DFT results

orthorhombic NaTaSe$_3$ [Pnma], at 3 GPa
functional: PBEsol
volume: 23 Å³ per atom